Simulation summary

Task: estimate the r²SCAN result for tetragonal AgIn5Te8 [P-42m].
Answer: high-frequency dielectric constant ε∞ (r2SCAN) 9.36

Q: What does r²SCAN give for RhSbTe [P213]?
A: The bulk elastic modulus is 113 GPa.

Q: What does AMSET without the carriers' screening of phonons (r²SCAN's bands fitted to HSE06's, with spin-orbit coupling) give for orthorhombic AgInTeSe [I212121]?
A: The μh (AMSET, 600 K) is 26 cm²/(V s), the AMSET power factor S²σ at optimal hole doping at 600 K is 13.6 μW/(cm K²), the AMSET thermopower at 600 K for 10¹⁹ cm⁻³ hole doping is 387 uV/K, the maximum p-type thermoelectric figure of merit at 600 K (assumed κL) is 0.57, the hole drift mobility along the second-best axis at T = 600 K from AMSET is 26 cm²/(V s) and the hole POP scattering rate at 600 K (undoped crystal) is 88.4 per ps.

Task: estimate the Boltzmann equation in r²SCAN+rVV10 result for tetragonal In2GeSe [I-42d].
Answer: coherence fraction κC/(κP + κC) at room temperature from r2SCAN BTE calculations 2.00 %, lattice thermal conductivity anisotropy ratio κ_max/κ_min at room temperature (BTE, r2SCAN) 1.06, lattice thermal conductivity along the least conductive direction at room temperature (BTE, r2SCAN) 6.15 W m⁻¹ K⁻¹, r2SCAN BTE mode-averaged phonon linewidth normalized by frequency at room temperature 1.60 % and mean κ_lat at room temperature obtained by solving the phonon Boltzmann equation with r2SCAN force constants 6.38 W m⁻¹ K⁻¹

Task: estimate the HSE result for rhombohedral YBi3Se6 [R-3] (remark: with a gap too narrow to bar tunnelling).
Answer: DIBL of the nFET 199 mV/V and NMOS subthreshold slope 90 mV per decade

Q: What does r²SCAN give for orthorhombic ErNiAl4 [Cmcm]?
A: The formation energy from the elements is -0.6 eV per atom.

Q: What does PET-MAD, anharmonic (SCPH), on a structure that the potential relaxed and DFT didn't give for cubic lutetium mononitride (LuN) [Fm-3m] (temperature: 300)?
A: The anharmonicity score at room temperature for classical nuclei from SCPH with an ML potential is 0.14.

Q: What does r²SCAN+rVV10 give for cubic Al5S8 [F-43m]?
A: The theoretical density is 2.72 g cm⁻³, the E_hull (compound itself excluded from the hull) is 72 meV atom⁻¹, the cohesive energy (E_coh) is 4.47 eV per atom and the density of states at the Fermi level is 0.38 per eV per atom.

Q: What does r²SCAN give for rhombohedral Y2TiAl3 [R-3m]?
A: The net spin moment is 0.0 μB per atom.

Task: estimate the HSE result for tetragonal MgBeSi2As4 [I-4].
Answer: calculated band gap 1.8 eV

Q: What does r²SCAN give for the (10-14) facet of calcite-type gallium borate [R-3c]?
A: The surface energy σ is 0.9 J m⁻².

Task: estimate the r²SCAN result for the (013) surface of Lu2WO6 [P2/c].
Answer: ionisation energy 6.6 eV

Q: What does r²SCAN+rVV10 give for monoclinic Ba2W2N5 [C2/m]?
A: The formation energy from the elements is -1.0 eV per atom.

Task: estimate the Eliashberg theory (on r²SCAN's linear response, with PBEsol's spin-orbit correction) result for trigonal Mg2HfN2 [P-3m1].
Answer: Sommerfeld constant from r2SCAN with any spin-orbit coupling correction included 2.51 mJ/(mol K²), anisotropic Migdal–Eliashberg critical temperature Tc (r²SCAN, SOC-corrected where applicable) 0.0 K, EPC constant λ 0.25, superconducting transition temperature from isotropic Eliashberg theory 0.0 K, r2SCAN λ⟨ω²⟩ with spin-orbit correction where applied 557 meV² and logarithmic average phonon frequency ω_log in r2SCAN, including any spin-orbit correction 37.2 meV

Q: What does Boltzmann equation in r²SCAN give for tetragonal ordered Mg0.5Hg0.5Te [I-42d] (temperature: 300)?
A: The average κL (r2SCAN, 300 K) is 0.791 W m⁻¹ K⁻¹, the lattice thermal conductivity along the least conductive direction at room temperature (BTE, r2SCAN) is 0.79 W m⁻¹ K⁻¹, the lattice thermal conductivity anisotropy ratio κ_max/κ_min at room temperature (BTE, r2SCAN) is 1.01, the r2SCAN BTE mode-averaged phonon linewidth normalized by frequency at room temperature is 4.45 % and the coherence fraction κC/(κP + κC) at room temperature from r2SCAN BTE calculations is 10.43 %.

Q: What does r²SCAN+rVV10 give for the (010) surface of SrMg2Pd [Cmcm]?
A: The work function is 2.6 eV.